DFT results

Within transition-state theory on RPBE with rev-vdW-DF2's prefactor, an isolated P adatom on clean β-Mo2N(001) (remark: the same calculation in r2SCAN+rVV10 missed its lab check on barriers) is found to have a rate per path of hopping in the easiest direction (25 °C) of 3.7e-23 s⁻¹, a rate per path of hopping in the easiest direction (100 °C) of 4.4e-16 s⁻¹, a rate per path of hopping in the easiest direction (250 °C) of 5.2e-08 s⁻¹ and a rate per path of hopping in the easiest direction (400 °C) of 0.0015 s⁻¹.